Calculated properties

Crystal & Space group & Case & Functional & Remark & Result \\
\hline
Sc$_{5}$S$_{2}$(001) surface & C2/c, no. 15 & 15.5 Å slab & r²SCAN+D3(BJ)-ATM & - & average DOS within approximately ±0.2 eV of the Fermi level 1.032 states/eV per atom \\
GaAl6Sb7 & R3m & neutral Sb vacancy (site 7 of 7), 42-atom cell & sX-LDA & doubtful & net spin magnetic moment per cell 0.500 Bohr magnetons; highest spin moment of any atom 0.056 Bohr magnetons \\
SrScSb & P4/nmm, no. 129 & - & r²SCAN+rVV10 & - & average DOS within approximately ±0.4 eV of the Fermi level 0.956 states/eV per atom \\
Ca$_{2}$NbNi$_{3}$As$_{4}$ & P-4m2, no. 115 & V$_{Ni}$[0] defect (4-fold site), cell size N$_{atoms}$ = 30 & DFT (PBEsol) & - & average DOS within approximately ±0.4 eV of the Fermi level 0.491 states/eV per atom \\
Ti5Sn3 & P63/mcm & - & HSEsol & - & average DOS within approximately ±0.4 eV of the Fermi level 0.495 states/eV per atom \\
Li$_{4}$ZnN$_{2}$ & C2/m, no. 12 & - & DD-r²SCANH & - & computed energy gap 2.57 eV \\
Hf$_{2}$TaNb$_{3}$N$_{6}$ & P3m1, no. 156 & Zr$_{Hf}$ defect (site 1 of 2), 1-in-8 replacement & r2SCAN meta-GGA & - & average DOS within approximately ±0.4 eV of the Fermi level 0.253 states/eV per atom \\
Cd3HgZn2S6 & P3m1 & N substituting for S (site 5 of 6), 1 in 18 & DFT-LDA & doubtful & net spin magnetic moment per cell 0.129 Bohr magnetons; highest spin moment of any atom 0.014 Bohr magnetons \\
CaLaAgSe3 & P21/m & - & MACE-MPA-0 (machine-learned potential) & - & volume 27.4 Å3/atom \\
Ru$_{6}$Pt & P-3m1, no. 164 & - & PET-OMAD-S (machine-learned potential) & - & Hill shear modulus 160.9 GPa; E$_{VRH}$ 411.8 GPa; single-crystal elastic constant C11 552.5 GPa; single-crystal elastic constant C12 186.0 GPa; single-crystal elastic constant C13 187.9 GPa; single-crystal elastic constant C33 568.6 GPa \\
LaAuCu$_{4}$ & F-43m, no. 216 & V$_{La}$[0] defect, cell size N$_{atoms}$ = 24 & DFT-LDA & - & average DOS within approximately ±0.4 eV of the Fermi level 0.457 states/eV per atom \\
tetragonal barium dioxide & I4/mmm, no. 139 & - & DFT-LDA & - & computed energy gap 2.00 eV \\
Pb$_{2}$Sn$_{2}$SeTe$_{3}$(010) surface & C2/m, no. 12 & 11.1 Å slab & MS1 & - & EA 4.25 eV \\
Mo$_{2}$O$_{2}$ICl$_{7}$ & P1, no. 1 & - & PET-MAD-S 1.6 (machine-learned potential) & doubtful: it includes the strain energy of another functional's geometry & mixing energy relative to MoOCl$_{4}$ and MoOI$_{4}$ in the I4 structure 1.545 meV/atom \\
HfSnS$_{4}$ & P2$_{1}$/m, no. 11 & sheet, 1-layer & DFT-LDA & doubtful: it includes the strain energy of another functional's geometry & E$_{f}$ -1.04 eV atom⁻¹ \\
MgSc$_{2}$Ge$_{2}$ & P4/mbm, no. 127 & C$_{i}$[0] defect, cell size N$_{atoms}$ = 30 & r2SCAN meta-GGA & - & average DOS within approximately ±0.4 eV of the Fermi level 0.332 states/eV per atom \\
IrCo & - & (010) film, ~8 Å thick ({0001} of the parent hexagonal lattice), outermost Co replaced by Pt & WC & - & net magnetization 0.37 μB per atom \\
In$_{3}$P$_{2}$As(100) surface & Pmn2$_{1}$, no. 31 & 6.3 Å slab & r²SCAN+D4+SOC & - & ionisation energy 5.33 eV \\
IrBiS(100) surface & Pca2$_{1}$, no. 29 & 6.1 Å slab & r²SCAN+rVV10+SOC & - & EA 4.36 eV \\
AlIn$_{2}$Ga$_{3}$As$_{2}$Sb$_{4}$ & C222, no. 21 & - & HSE12s & doubtful: the cell and its end members may not have kept one structure & mixing energy relative to In$_{3}$Ga$_{3}$As$_{2}$Sb$_{4}$ and Al$_{3}$Ga$_{3}$As$_{2}$Sb$_{4}$ in the C222 structure 8.885 meV/atom \\
SrSeO3 & P21/m & (100) surface, 4.2 Å film & DFT (PBEsol) & - & ionisation energy 5.57 eV \\
YZrMo$_{4}$ & F-43m, no. 216 & Hf$_{Zr}$ defect, 1-in-4 replacement & r2SCAN meta-GGA & - & a-axis length 7.685 angstrom; avg. dopant–NN distance (16 neighbors) 3.216 angstrom; per-atom volume change ΔV/V$_{0}$ -0.219 % \\
Co5Pt2 & C2/m & (001) surface, 17.1 Å film & HSE06 hybrid DFT & - & computed energy gap 0.00 eV \\
BaInP & - & (100) film, about 8 Å thick (on the ordered crystal's own axes) & BEEF-vdW & - & workfunction 3.52 eV \\